{"formula": "germanium (100) surface in the 2×1 reconstruction with one hydrogen atom at each end of every dimer", "case": "etch step (*Ge)2(*GeH)Ge(OH) + H2O(g) + NH3(g) → (*Ge)(*GeH)Ge(OH)2 + *GeH + NH3(g) (H2O breaking the Ge-Ge back bond, with NH3 as the proton's relay), lateral cell size: 1.28 nm²", "xc": "r2SCAN+rVV10", "remark": "its k-points omit Γ, so the gap may be too wide", "lowest unoccupied orbital energy ε_LUMO of the slab relative to E_vac (post-step, any volatile product removed) [eV]": -3.67}